Simulation summary

r²SCAN run on amorphous InGaZnO₄ with a low mass density of 5.53 g cm⁻³, Ga atom (bonded to 4 O; 3.21 Å from the defect) at an O vacancy (charge +2; the missing O was bonded to 1 In, 1 Ga and 2 Zn; nearest metals Ga at 2.4 Å, In at 2.5 Å, Zn at 2.5 Å, Zn at 2.8 Å and Ga at 3.2 Å) (remark: such values missed their lab check; a learned potential made the glass) finished: ⁷¹Ga NMR quadrupolar coupling parameter C_Q = 15.0 MHz, η_Q = 0.62